First-principles data

SiO$_{2}$ (amorphous, dried, strained and exposed Si, free OH: 1.4/nm²), C atom (bonded to 3 H and C; one of 3 alike) of intact adsorbed (3-aminopropyl)triethoxysilane, surface concentration Γ = 0.69 nm⁻²
functional: PBEsol ΔSCF on r²SCAN+rVV10 geometries
remark: its lab check passed, but had no case like this; one small patch, and a learned potential made the glass; the surface is metastable, as it has a lower form
C 1s BE (vs. E$_{vac}$ of the adsorbate-free surface, one-point calibration to experiment): 290.92 eV

NH$_{2}$- and NH-covered beta-phase Si$_{3}$N$_{4}$(0001) (6.0 and 6.0 per nm², respectively), C atom (in a molecule with no bond to the surface; bonded to 2 O and C) of intact adsorbed tBuCOOH, surface concentration Γ = 0.67 nm⁻²
functional: PBEsol ΔSCF on r²SCAN+rVV10 geometries
remark: its lab check passed, but had no case like this; less sure, as electrons probably drifted into a level that the hole pulls down
C 1s BE (vs. E$_{vac}$ of the adsorbate-free surface, one-point calibration to experiment): 292.34 eV